{"compound": "bare Ru(0001) versus amorphous HfO2 with 6.7 OH per nm²", "system": "initial uptake of tricarbonyl(trimethylenemethane)ruthenium after the inhibitor acetic acid (100 Pa; a full layer wherever it stays), precursor at 10 Pa", "method": "transition-state theory on optB88-vdW//r²SCAN+rVV10 (no better than guessing on published processes)", "remark": "r2SCAN+rVV10 missed its lab check on sticking probabilities; first steps on ideal surfaces, not a film's selectivity; one patch of a glass that a learned potential made; this approach missed its lab check on selectivity; uptake on HfO2 may be too high; uptake on Ru(0001) is rough", "log10 of the uptake rate on Ru(0001) over that on HfO2 (150 °C)": -8.2, "log10 of the uptake rate on Ru(0001) over that on HfO2 (250 °C)": -6.8, "log10 of the uptake rate on Ru(0001) over that on HfO2 (350 °C)": -5.8}